Calculated properties

At the r2SCAN meta-GGA level, orthorhombic Mn4GeS8 (space group F222) shows a density of 3.47 g/cm³, an energy above competing phases of 67 meV/atom and a cohesive energy of 3.84 eV/atom. At the BEEF-vdW, on RPBE's structures level, a monoclinic Pd9Ge2Si2Te4(001) slab (space group Cm) (slab: large) shows an adsorption energy of H by BEEF-vdW of 0.23 eV, an adsorption energy of S by BEEF-vdW of -0.03 eV and an adsorption energy of H less that of S by BEEF-vdW of 0.26 eV. At the r2SCAN meta-GGA level, triclinic BeInAl2AsTeSe3 (space group P1) shows a volume of 25.2 Å³/atom. At the r2SCAN meta-GGA level, the neutral v_Se defect in cubic BaPdSe (space group P2_13) (μ_Se at the Se-rich limit) shows a formation energy of 2.85 eV. According to r2SCAN meta-GGA, topaz (Al2SiO4F2) has a hole self-trapping energy of 0.93 eV and a depth of the self-trapped hole's level of 2.58 eV. According to r2SCAN+rVV10, rhombohedral CaPbS2 (space group R-3m) has a shear modulus of 36 GPa and a Young's modulus of 91 GPa. At the r2SCAN meta-GGA level, B2 NiGa (space group Pm-3m) shows a density of 8.95 g/cm³, an energy above competing phases of 41 meV/atom, a cohesive energy of 4.11 eV/atom and a states at Fermi level of 0.40 per eV per atom. According to r2SCAN+rVV10, rhombohedral Zn2InS4 (space group R-3m) has a formation energy of -0.66 eV/atom. At the RPBE level, L1₁-ordered PtCu shows an adsorption energy of CO by RPBE of -0.95 eV, an adsorption energy of COOH by RPBE of -0.30 eV and an adsorption energy of CO less that of COOH by RPBE of -0.65 eV. According to r2SCAN+rVV10, a triclinic Li6Nb5WOF35(001) slab (space group P1) has a semilocal electron affinity of 6.74 eV and a semilocal ionisation energy of 8.69 eV. According to r2SCAN meta-GGA, orthorhombic Sc12Co2OsSnSi2 (space group Immm) (remark: the magnetic order is undecided) has a net magnetic moment of 0.00 μB/atom. According to r2SCAN meta-GGA, Sc3Zn3N (space group Fd-3m) has a net magnetic moment of 0.00 μB/atom. According to r2SCAN meta-GGA, tetragonal KGd2H2S2 (space group I4/mmm) has a volume of 18.6 Å³/atom. According to r2SCANh, monoclinic Cu16Cd7PdSi8Te8S24 (space group Cm) has a calculated band gap of 0.60 eV. According to r2SCAN+U, tetragonal TiVO4 (space group P-42_1m) has a formation energy of -2.86 eV/atom. According to r2SCAN meta-GGA, tetragonal ordered K0.5Na0.5Sr2Ti2TaN6 (space group P4/nmm) has a net magnetic moment of 0.00 μB/atom. According to r2SCAN meta-GGA, orthorhombic SnV2Br6 (space group P222_1) has a density of 4.21 g/cm³, an energy above competing phases of 73 meV/atom and a cohesive energy of 3.36 eV/atom. According to r2SCAN meta-GGA, CrSi11O25 (space group P1) has a volume of 16.1 Å³/atom. At the GGA-PBEsol level, orthorhombic Zr2PtC (space group Cmcm) shows a volume of 15.6 Å³/atom. At the r2SCAN meta-GGA level, orthorhombic TiO2 (space group Cmce) shows a density of 3.72 g/cm³, an energy above competing phases of 29 meV/atom and a cohesive energy of 6.75 eV/atom. Experiment gives TiO2 (phase not stated) a cohesive energy of 6.47 eV per atom. Experiment gives TiO2 (tetragonal) a density of 4.26 g/cm³ (colourless tetragonal form). According to r2SCAN meta-GGA, η-W6Fe6C has a bulk modulus of 264 GPa. At the r2SCAN meta-GGA level, orthorhombic CaCoAlO4 (space group Pnma) shows a volume of 9.4 Å³/atom. According to r2SCAN+rVV10, rhombohedral Al8Cr7Se20 (space group R3m) has a formation energy of -0.87 eV/atom. According to r2SCAN+rVV10, monoclinic CsTaO3 (space group C2/m) has a net magnetic moment of 0.00 μB/atom.